Computed values

compound, space group, system, method, remark, result, expt.
NiAl(110) + 13.0 F/nm² (adsorbed on the bare surface), -, 0.92 nm^2 surface supercell, r²SCAN+rVV10, "a rebuilt layer, which a real surface needn't reach; from a provisional projection", mean F-Al ICOHP for added fluorine bonded to 2 Al -4.58 eV; mean F-Al bond order (ICOBI) for added F bonded to 2 Al 0.35, -
"restructured amorphous Al2O3 bearing OH groups, of which 3.6 per nm² have been replaced with bromine", -, 1.11 nm^2 surface supercell, RPBE//r²SCAN+rVV10, "a rebuilt layer, which a real surface needn't reach; one patch of a glass that a learned potential made", "vacuum level offset between the modified and unmodified surfaces (modified minus unmodified), referenced to the bulk-like region of the slab 2.44 eV", -
Si, -, "Fe interstitial defect, net spin moment: 3 μB for charge +1, 2 μB for charge 0", HISS, this level is far from its measurements; this method missed its lab check, E(+1/0) - E_VBM 1.15 eV; E_CBM - E(+1/0) 0.27 eV, "Si (Fd-3m): defect level above the valence band 0.4 eV (single crystal, for Fe, interstitial, donor), defect level below the conduction band 0.78873 eV (single crystal, for Fe, donor, neutral interstitial Fe, 0/+, lowest of three series (Fe+ core in ground level), transmission and photothermal ionization)"
"NO adsorbed on 4H-SiC(0001), with one H on each top Si atom", -, "coverage 1.02 per nm², intact", r²SCAN+rVV10, "at best metastable, as a reacted form is lower in r2SCAN+rVV10", "d_min(N_ads···H_surf), nonbonded 2.66 Å; largest change in N–O bond distance upon adsorption 0.001 Å", -
"HBr adsorbed on fluorinated monoclinic HfO2(001), with 7.6 bridging F per nm²", -, "coverage 0.95 per nm², intact", r²SCAN+rVV10, "one of several forms of this termination; the surface is metastable, as it has a lower form; at best metastable, as a reacted form is lower in r2SCAN+rVV10", d_min(Br_ads-Hf_surf) 3.04 Å; largest change in Br–H bond distance upon adsorption 0.012 Å, -
beta-N4Si3, -, "O substituting for N complexed with a N vacancy defect, charge -1, Cs symmetry, atom: the defect's O, with 2 Si as neighbours", RPBE at r²SCAN's lattice, -, "ω_E (stiffest axis, all other atoms clamped) 828 1/cm", -
gas-phase dissociation GaMeF2 → GaMeF + F, -, -, ωB97M-V//ωB97X-D3(BJ), not checked against measurements, bond dissociation energy (BDE) at 0 K 5.46 eV, -
the reaction CH4* → CH3* + H* on Al-terminated θ-CuAl2(001), -, -, harmonic transition-state theory on RPBE//rev-vdW-DF2, -, log10 k_fwd (s⁻¹) at 200 °C -5.1; log10 k_fwd (s⁻¹) at 300 °C -2.4; log10 k_fwd (s⁻¹) at 400 °C -0.5; log10 of the reverse reaction rate per site in s⁻¹ at unit coverages and 300 °C 1.7; log10 of the reaction probability per gas-surface collision at 300 °C -15.2, -
tetragonal SrTiO3, I4/mcm, "Zr on Ti's site, charge 0, atom: Sr with 12 O at 2.63 to 2.92 Å, 3.4 Å from the defect", HSE06 ΔSCF on r²SCAN geometries, "such values missed their lab check, which had only other elements", Sr 3d core-electron binding energy shift (ΔCEBE) relative to the pristine lattice 0.07 eV, -
formation of [Co(C3H4N2)(OH)(H2O)4]⁺ from [Co(H2O)6]²⁺ and C3H3N2⁻ with release of H2O in aqueous solution, -, "ligand, in any protonation state: imidazole", r²SCAN-D4/SMD//B3LYP-D4 with no outer waters, the same calculation in ωB97M-V/SMD missed its lab check; the method's mean absolute error on like measurements is 8.8 log units, common logarithm of the equilibrium binding constant at 25 °C 12.4, -
electron-induced heterolysis RhCl(PF3) → RhCl⁺ + PF3⁻ in the gas phase, -, -, B2GP-PLYP-D3(BJ)//ωB97X-D3(BJ), not checked against measurements; a ground state's spin is unsure, thermochemical threshold at 0 K 11.31 eV, -
Cl_i in a-InGaZnO4 (quench rate 270 K/ps), -, "charge -1, as a chloride ion, with Cl bonded to Zn at 2.34 Å, In at 2.53 Å", r2SCAN meta-GGA, a learned potential made the glass, largest harmonic vibrational wavenumber with only the defect atoms free to move 275 1/cm; Bader effective charge of that Cl -0.64 e, -
a bilayer of α-In2Se3 (fourfold side down) on α-In2Se3 (fourfold side up) midway between AcBbA BcCaB and AcBbA CaAbC stacking, -, "at +4% biaxial strain, sites lettered from the bottom, anions in capitals", HSE06-D3(BJ) on r²SCAN+rVV10 geometries, "not checked against measurements; sensitive to the layer spacing, which this method didn't relax", E − E(AcBbA BcCaB) 39.54 meV per unit cell, -
the gas-phase reaction HfF → Hf + F, -, -, PBE0-D3(BJ), spin-orbit coupling is treated only roughly, "reactant Hf-F distance to the leaving group 1.850 Å; total Wiberg-Mayer bond order to the dissociating ligand 1.03; relaxed bond stiffness (inverse compliance) of the bond being cleaved 472 N/m; Q_Bader(L), L = leaving ligand, reactant geometry -0.72 e; electronic dissociation energy to unrelaxed fragments 656 kJ mol⁻¹", -
amorphous In-Zn mixed oxide with a molar In-to-Zn ratio of 1:1, -, "Zn atom (neighbours O at 1.92, 1.96 and 2.00 Å; H at 1.69 Å; nearest metal Zn at 3.01 Å; 1.69 Å from the defect) at interstitial H (charge -1; as H on metal; nearest metals Zn at 1.7 Å, Zn at 1.8 Å, In at 2.2 Å, Zn at 3.3 Å and Zn at 3.3 Å)", LAK on r²SCAN geometries, such values missed their lab check; a learned potential made the glass; usually not the lowest form at this charge; includes a lasting rearrangement of the glass, C_Q(⁶⁷Zn) 8.8 MHz; η_Q 0.80, -
a-Ta2O5 slab with 4.7 surface OH per nm², -, "reaction HfCl4 → HfCl3* + Cl*, simulation cell cross-section 1.27 nm²", HSE06-D3(BJ)//r²SCAN+rVV10, r2SCAN+rVV10 missed its lab check on barriers; an unconfirmed saddle; one patch of a glass that a learned potential made; the slab has a lower form, barrier height measured from the adsorbed state 0.66 eV; transition-state energy relative to the separated reactants -1.68 eV, -
"Al-substituted 3C-SiC (F-43m, 1.56% of the C sublattice, dopant concentration 7.6×10²⁰ cm⁻³)", -, "regularly spaced neutral dopants, constrained to the pristine r2SCAN cell, no SO coupling", r2SCAN meta-GGA, not checked against measurements, "calculated E_g(doped) − E_g(undoped), taken between host-like band edges 0.125 eV", -
reaction Ru(CH2CHCHCH2)(PhEt)* → Ru(cyclo[C(CHCH3)CHCHCHCHCH])(CH2CHCHCH2)* + H* on Ru(0001) precovered with 7.5 H per nm², -, "1.59 nm² cell, PhEt: ethylbenzene", harmonic transition-state theory on RPBE//rev-vdW-DF2, "may be too fast, as any rise to the separated fragments isn't counted", "log10 k_fwd (s⁻¹) at 200 °C 7.6; log10 k_fwd (s⁻¹) at 300 °C 8.5; log10 k_fwd (s⁻¹) at 400 °C 9.1; base-10 logarithm of the reaction probability per incident gas molecule at 300 °C, if not blocked by the layer -7.5", -
"Al,Gd-codoped polar orthorhombic (Pca2_1) HfO2 with Al on 3.12% and Gd on 3.12% of the cation sites and compensating vacancies on 1.56% of the O sites", -, "cell relaxed to zero stress, single Hf30AlGdO63 SQS, all units switched together via the tetragonal structure", HSE06 on r²SCAN+rVV10 geometries, not checked against measurements; the tetragonal structure is distorted, ferroelectric switching energy barrier 50.1 meV per formula unit, -
AlN(10-10) + 8.6 H/nm² (adsorbed on the bare surface), -, "reaction 1/2 H2(g) → H(surface), 0.93 nm^2 surface supercell", r²SCAN+rVV10, not checked against measurements, mean energy change of the reaction on going from zero to this coverage -0.90 eV; mean ΔE_rxn from 6.5 nm⁻² up to this coverage -0.95 eV, -
"SiO2(101) (α-cristobalite, 4.9 single silanols/nm²)", -, "band of the bend of CH bonded to two C and Hf (mixed with the rock of CH3 bonded to N; the 2nd highest in wavenumber of 5 such; 2 modes per cell) at the reacting site before the step O-Hf(C5H5)(NMe2)2* → O-HfH(C5H5)(NMe2)* + MeN=CH2 (earlier: HfCp(NMe2)3 binds at O-H and loses NMe2 as HNMe2), supercell cross-section 1.6 nm²", r²SCAN+rVV10, not checked against measurements, infrared intensity per cell for polarization perpendicular to the surface 2.4 km/mol, -
amorphous InGaZnO_x (In/Ga/Zn molar ratio 1/1/4), -, "O atom (of a hydroxyl; neighbours Zn at 1.98 Å (which has 4 O), In at 2.06 Å (5 O); H at 0.985 Å; 0.99 Å from the defect) at interstitial H (charge +1; as a hydroxyl; nearest metals Zn at 2.3 Å, Ga at 2.5 Å, Zn at 2.5 Å, In at 2.6 Å and Zn at 2.9 Å)", r2SCAN meta-GGA, "not checked against measurements; a learned potential made the glass; includes a lasting rearrangement of the glass; without the cell's charged background, about 0.2 eV higher per unit of positive charge; with the core hole its sign may differ", "O 1s BE shift (initial state only) vs. mean O BE of the defect-free film 0.49 eV; O 1s binding energy shift without final-state effects, relative to the same atom in the absence of the defect 0.70 eV", -
the gas-phase reaction Co(iPr-amd)2 + H2 → CoH(iPr-amd) + HiPr-amd, -, "iPr-amd: N,N'-diisopropylacetamidinato", PBE0-D3(BJ), not checked against measurements; the saddle lies below the separated products; oxidative addition wasn't searched, "apparent enthalpy barrier of the single step at 298 K, relative to infinitely separated reactants 54.8 kJ mol⁻¹; activation entropy ΔS‡ at 298 K and 1 bar, elementary step, referenced to the isolated reactants -135 J/(mol K)", -
"loss of one Cl atom from adsorbed WO2Cl2 to the surface, forming WO2Cl* and Cl*, on Si-terminated WSi2(112) in the tetragonal phase", -, -, harmonic transition-state theory on rev-vdW-DF2, this method missed its lab check on barriers; it probably has a faster way to split, log10 k_fwd (s⁻¹) at 200 °C 4.9; log10 k_fwd (s⁻¹) at 300 °C 6.3; log10 k_fwd (s⁻¹) at 400 °C 7.3; log10 of the reverse reaction rate per site in s⁻¹ at unit coverages and 300 °C -1.6; log10 of the reaction probability per gas-surface collision at 300 °C 0.0, -
amorphous InGaZnO_x (In/Ga/Zn molar ratio 1/1/2), -, "Zn atom (bonded to 4 O; 3.63 Å from the defect) at an O vacancy holding two H (charge 0; as two H on metals; the missing O was bonded to 3 In and 1 Zn; nearest metals In at 2.1 Å, Zn at 2.3 Å, In at 2.5 Å, In at 2.6 Å and Zn at 3.4 Å)", LAK on r²SCAN geometries, such values missed their lab check; a learned potential made the glass; includes a lasting rearrangement of the glass, C_Q(⁶⁷Zn) -23.7 MHz, -
reaction Ir(EtCp)* → Ir* + (EtCp)* on Si-terminated IrSi(011) (axes b < a < c), -, -, rev-vdW-DF2, this method puts whole depositions too far uphill, ΔE_r (each adsorbed species calculated separately) 1.34 eV, -
gaseous MoHF5, -, name: pentafluorohydridomolybdenum, r²SCAN-D4//ωB97X-D3(BJ), not checked against measurements, vertical ionization potential 12.33 eV; adiabatic ionization potential with rearrangement of the cation 8.29 eV; vertical first electron affinity 2.50 eV; EA (adiabatic) 3.33 eV; vertical detachment energy of the anion 3.84 eV, -
AlNi3, Pm-3m, chlorine trapped by the nickel vacancy, PBEsol on rescaled r²SCAN geometries, "not checked against measurements; run without spin, though r2SCAN would give the crystal moments; the small cell strains the interstitial, raising its energy", log10 of the vacancy concentration per host atom required to trap 50% of the Cl at 100 °C -47.0; log10 of the vacancy concentration per host atom required to trap 50% of the Cl at 400 °C -26.2; log10 of the vacancy concentration per host atom required to trap 50% of the Cl at 800 °C -16.6, -
O_Rh defect 0.2 Å beneath the Al/Rh-terminated (110) surface of RhAl, -, off-site relaxation of O, rev-vdW-DF2, "this method missed its lab check on pure metals; metastable, as the impurity lies lower away from the site; reference state: run without spin, though it may be magnetic", ΔE_seg (this site minus the equivalent site at 4.3 Å depth) -1.16 eV, -
gas-phase dissociative ionization e⁻ + CH2SiMe3 → CH3Si(CH2)CH3 + CH3⁺ + 2 e⁻, -, parent molecule: trimethylsilylmethyl radical, B2GP-PLYP-D3(BJ)//ωB97X-D3(BJ), not checked against measurements, thermochemical threshold at 0 K 12.03 eV, -
amorphous InGaZnO_x (In/Ga/Zn molar ratio 3/1/1), -, "15 O atoms (those within 4 Å of the defect) at an O vacancy holding one H (charge -1; as H on metal; the missing O was bonded to 3 In; nearest metals In at 1.8 Å, In at 2.0 Å, In at 2.5 Å, Zn at 2.6 Å and In at 3.6 Å)", r2SCAN meta-GGA, "not checked against measurements; a learned potential made the glass; metals trap two of the electrons, and in HSE06 such forms are almost never as stable as charge +1; without the cell's charged background, about 0.2 eV higher per unit of positive charge", initial-state ⟨E_B(defect) − E_B(no defect)⟩ for the O 1s level of the same atoms -0.10 eV, -
"SiO2/4H-SiC (polar faces, model 2)", -, O atom (bonded to 2 Si at 1.61 to 1.62 Å with an angle of 137°; 5.6 Å into the amorphous SiO2 from the interface at the C face (000-1) of 4H-SiC) in a stack, PBEsol ΔSCF on HSE06 geometries, atoms' shifts narrowly missed their lab check; one small model of the interface, ΔE_B(O 1s) referenced to the average line position inside the a-SiO2 layer -0.05 eV; initial-state (IS) term of the O 1s core-level shift (CLS) with the mean line inside the amorphous SiO2 taken as zero -0.01 eV; final-state contribution to the O 1s core-level shift relative to the mean line inside the amorphous SiO2 -0.04 eV, -